crystal & space group & system & functional & remark & result \\
\hline
NiSi$_2$ & Fm$\bar{3}$m & Pd-for-Ni substitution, rich limits set by the pure elements or spontaneous vacancies, ignoring other compounds & PBEsol on r2SCAN geometries & not checked against measurements & solution energy (Ni-rich, Pd from bulk Pd) 0.72 eV; solution energy (Si-rich, Pd from bulk Pd) -0.63 eV \\
AlSc & Pm$\bar{3}$m & Zr-for-Al substitution & optB86b-vdW on r2SCAN geometries & not checked against measurements & solution energy (against bulk Zr and bulk Al) 0.67 eV \\
interstitial La in amorphous Ta$_{50}$C$_{25}$N$_{25}$ & - & relaxed from the largest voids, mean over sites & PBEsol on r2SCAN geometries & not checked against measurements; a learned potential made the glass; an estimate, as the glass settled further at some sites & solution energy (against bulk La) 0.15 eV \\
interstitial Sb in amorphous Ta$_{50}$Si$_{20}$N$_{30}$ & - & relaxed from the largest voids, mean over sites & DFT (r2SCAN) & not checked against measurements; a learned potential made the glass; an estimate, as the glass settled further at some sites & solution energy (against bulk Sb) 1.82 eV \\